{"formula": "AuPt", "sg": "P-6m2, #187", "xc": "PW91", "density of states within about 0.2 eV of the Fermi energy [states/eV per atom]": 0.537, "mean magnitude of the group velocity on the Fermi surface [10⁵ m/s]": 6.822}
{"formula": "Al2SrGeO6", "sg": "P4/mmm, #123", "case": "under 2 GPa pressure", "xc": "revPBE", "density of states within about 0.2 eV of the Fermi energy [states/eV per atom]": 0.682}
{"formula": "ordered TiS0.5Se1.5", "case": "sheet, uniaxial strain ε_yy = -1.5%, y in-plane and ⊥ shortest lattice vector", "xc": "DFT-PBEsol", "remark": "doubtful", "density of states within about 0.2 eV of the Fermi energy [states/eV per atom]": 0.267}
{"formula": "HAsTe3", "sg": "R-3, #148", "case": "under 1 GPa pressure", "xc": "PBE+D4", "density of states within about 0.2 eV of the Fermi energy [states/eV per atom]": 0.451}
{"formula": "CuO2", "sg": "Cmcm", "xc": "DFT-PBEsol", "density of states within about 0.2 eV of the Fermi energy [states/eV per atom]": 0.957}
{"formula": "PdCu2H2", "sg": "I4/mmm, #139", "case": "in the Li2PdH2 lattice", "xc": "DFT (LDA)", "density of states within about 0.2 eV of the Fermi energy [states/eV per atom]": 0.236}
{"formula": "Pd2Pt2GeSi3", "sg": "Pm, #6", "case": "under +3% shear between [100] and [010]", "xc": "DFT-r2SCAN", "density of states within about 0.2 eV of the Fermi energy [states/eV per atom]": 0.241, "energy relative to the unstrained structure [meV per atom]": 3.054, "shear stress τ [GPa]": 2.137}
{"formula": "YLa", "sg": "P-6m2, #187", "case": "under 2 GPa pressure", "xc": "DFT (LDA)", "density of states within about 0.2 eV of the Fermi energy [states/eV per atom]": 1.541}
{"formula": "VNbSe4", "sg": "Cmmm", "xc": "DFT (LDA)", "density of states within about 0.2 eV of the Fermi energy [states/eV per atom]": 0.756, "largest single-site spin moment (m_max) [μ_B]": 0.000}
{"formula": "Sn2CuAu", "sg": "P-3m1, #164", "case": "under uniaxial strain of -1.5% in the [0001] direction", "xc": "DFT (LDA)", "density of states within about 0.2 eV of the Fermi energy [states/eV per atom]": 0.307, "mean magnitude of the group velocity on the Fermi surface [10⁵ m/s]": 11.61, "uniaxial tensile stress (negative in compression) [GPa]": -2.591}
{"formula": "NiPtCo", "sg": "P3m1, #156", "xc": "optB88-vdW", "density of states within about 0.2 eV of the Fermi energy [states/eV per atom]": 1.167, "mean magnitude of the group velocity on the Fermi surface [10⁵ m/s]": 3.291, "near-E_F spin polarization [%]": -70.60, "largest single-site spin moment (m_max) [μ_B]": 1.776}
{"formula": "AlW2N3", "sg": "Immm, #71", "case": "under 16 GPa pressure", "xc": "DFT-PBE", "density of states within about 0.2 eV of the Fermi energy [states/eV per atom]": 0.245}